Calculated properties

[PBE0] ordered In0.4Al0.6P (I-4m2): lowest zone-center optical phonon frequency (negative if imaginary) = 63.21 cm^-1
[PET-OMAD-S (machine-learned potential)] Ti6N (P-31m): lowest zone-center optical phonon frequency (negative if imaginary) = 150.9 cm^-1
[GGA-PBEsol] TiRhCu2 (P4/nmm): lowest zone-center optical phonon frequency (negative if imaginary) = 80.43 cm^-1
[r²SCAN] BaPdAs2 (Cmcm): lowest zone-center optical phonon frequency (negative if imaginary) = 36.75 cm^-1